Calculated properties

We ran r²SCAN on cubic MgNbRh2 (Fm-3m) and found that its volume-normalized absorption cross section of a small nanosphere in water (400–700 nm) is 9.0 μm²/μm³ and its volume-normalized absorption cross section of a small nanosphere in water (700–1350 nm) is 6.4 μm²/μm³.

We ran r²SCAN on monoclinic Au2InSn (Pm) and found that its volume-normalized absorption cross section of a small nanosphere in water (400–700 nm) is 9.2 μm²/μm³ and its volume-normalized absorption cross section of a small nanosphere in water (700–1350 nm) is 1.8 μm²/μm³.

We ran r²SCAN on hexagonal CaVB4 (P6/mmm) and found that its volume-normalized absorption cross section of a small nanosphere in water (400–700 nm) is 16 μm²/μm³ and its volume-normalized absorption cross section of a small nanosphere in water (700–1350 nm) is 5.2 μm²/μm³.

When rhombohedral Ba3Pd7Al2 (R-3m) is calculated with r²SCAN, the volume-normalized absorption cross section of a small nanosphere in water (400–700 nm) is 19 μm²/μm³ and the volume-normalized absorption cross section of a small nanosphere in water (700–1350 nm) is 6.7 μm²/μm³.

We ran r²SCAN on monoclinic YAu6Al (C2/m) and found that its volume-normalized absorption cross section of a small nanosphere in water (400–700 nm) is 21 μm²/μm³ and its volume-normalized absorption cross section of a small nanosphere in water (700–1350 nm) is 3.4 μm²/μm³.

When orthorhombic CaLaInSn (Pmmm) is calculated with r²SCAN, the volume-normalized absorption cross section of a small nanosphere in water (400–700 nm) is 20 μm²/μm³ and the volume-normalized absorption cross section of a small nanosphere in water (700–1350 nm) is 6.7 μm²/μm³.

We ran r²SCAN on tetragonal La3In (I4/mmm) and found that its volume-normalized absorption cross section of a small nanosphere in water (400–700 nm) is 16 μm²/μm³ and its volume-normalized absorption cross section of a small nanosphere in water (700–1350 nm) is 3.7 μm²/μm³.

When tetragonal La2PtCu3Sn4 (P-4m2) is calculated with r²SCAN, the volume-normalized absorption cross section of a small nanosphere in water (400–700 nm) is 18 μm²/μm³ and the volume-normalized absorption cross section of a small nanosphere in water (700–1350 nm) is 6.7 μm²/μm³.

When tetragonal Ba2MgAu3Sn4 (P-4m2) is calculated with r²SCAN, the volume-normalized absorption cross section of a small nanosphere in water (400–700 nm) is 18 μm²/μm³ and the volume-normalized absorption cross section of a small nanosphere in water (700–1350 nm) is 8.4 μm²/μm³.

When orthorhombic K2Hg2Bi (Immm) is calculated with r2SCAN+rVV10, the volume-normalized absorption cross section of a small nanosphere in water (400–700 nm) is 18 μm²/μm³ and the volume-normalized absorption cross section of a small nanosphere in water (700–1350 nm) is 7.8 μm²/μm³.

We ran r²SCAN on orthorhombic Sr3Zn3Ge2 (Cmcm) and found that its volume-normalized absorption cross section of a small nanosphere in water (400–700 nm) is 19 μm²/μm³ and its volume-normalized absorption cross section of a small nanosphere in water (700–1350 nm) is 6.1 μm²/μm³.

When hexagonal BaAg3Te3 (P63/m) is calculated with r2SCAN+rVV10, the volume-normalized absorption cross section of a small nanosphere in water (400–700 nm) is 3.2 μm²/μm³ and the volume-normalized absorption cross section of a small nanosphere in water (700–1350 nm) is 12 μm²/μm³.

We ran r2SCAN+rVV10 on orthorhombic SbTe2 (Cmce) and found that its volume-normalized absorption cross section of a small nanosphere in water (400–700 nm) is 9.9 μm²/μm³ and its volume-normalized absorption cross section of a small nanosphere in water (700–1350 nm) is 4.1 μm²/μm³.

When orthorhombic HfTi2 (Cmcm) is calculated with r²SCAN, the volume-normalized absorption cross section of a small nanosphere in water (400–700 nm) is 12 μm²/μm³ and the volume-normalized absorption cross section of a small nanosphere in water (700–1350 nm) is 4.1 μm²/μm³.

We ran r²SCAN on tetragonal Ti3Ni12Sb (P4/mmm) and found that its volume-normalized absorption cross section of a small nanosphere in water (400–700 nm) is 9.1 μm²/μm³ and its volume-normalized absorption cross section of a small nanosphere in water (700–1350 nm) is 2.3 μm²/μm³.

When orthorhombic Ca7Bi3O2 (Cmmm) is calculated with r2SCAN+rVV10, the volume-normalized absorption cross section of a small nanosphere in water (400–700 nm) is 8.4 μm²/μm³ and the volume-normalized absorption cross section of a small nanosphere in water (700–1350 nm) is 7.5 μm²/μm³.

We ran r²SCAN on ScHfNi2 (Fm-3m) and found that its volume-normalized absorption cross section of a small nanosphere in water (400–700 nm) is 17 μm²/μm³ and its volume-normalized absorption cross section of a small nanosphere in water (700–1350 nm) is 11 μm²/μm³.

When trigonal ScMgRh2Ga2 (P-3m1) is calculated with r²SCAN, the volume-normalized absorption cross section of a small nanosphere in water (400–700 nm) is 16 μm²/μm³ and the volume-normalized absorption cross section of a small nanosphere in water (700–1350 nm) is 5.3 μm²/μm³.

We ran r²SCAN on orthorhombic Sc2Al3 (Fdd2) and found that its volume-normalized absorption cross section of a small nanosphere in water (400–700 nm) is 18 μm²/μm³ and its volume-normalized absorption cross section of a small nanosphere in water (700–1350 nm) is 5.0 μm²/μm³.

When orthorhombic CaPd2In5 (Immm) is calculated with r²SCAN, the volume-normalized absorption cross section of a small nanosphere in water (400–700 nm) is 17 μm²/μm³ and the volume-normalized absorption cross section of a small nanosphere in water (700–1350 nm) is 3.6 μm²/μm³.

We ran r²SCAN on orthorhombic La2Ir5P3 (Ibam) and found that its volume-normalized absorption cross section of a small nanosphere in water (400–700 nm) is 15 μm²/μm³ and its volume-normalized absorption cross section of a small nanosphere in water (700–1350 nm) is 5.3 μm²/μm³.

When orthorhombic Zr5Co2Au2 (Cmce) is calculated with r²SCAN, the volume-normalized absorption cross section of a small nanosphere in water (400–700 nm) is 13 μm²/μm³ and the volume-normalized absorption cross section of a small nanosphere in water (700–1350 nm) is 4.2 μm²/μm³.

When monoclinic CuGa (C2/m) is calculated with r²SCAN, the volume-normalized absorption cross section of a small nanosphere in water (400–700 nm) is 11 μm²/μm³ and the volume-normalized absorption cross section of a small nanosphere in water (700–1350 nm) is 3.6 μm²/μm³.

We ran r²SCAN on tetragonal BaPt2O4 (I41/a) and found that its volume-normalized absorption cross section of a small nanosphere in water (400–700 nm) is 4.6 μm²/μm³ and its volume-normalized absorption cross section of a small nanosphere in water (700–1350 nm) is 30 μm²/μm³.